InAlSb2 [Cm], +1.5% equibiaxial strain in (010)
functional: PBEsol
lattice constant a: 16.88 Å
lattice constant b: 4.429 Å
lattice constant c: 10.83 Å
density: 4.929 g/cm³
mean distance to the nearest neighbour: 2.724 Å
shortest distance from Al to its first shell of neighbours: 2.670 Å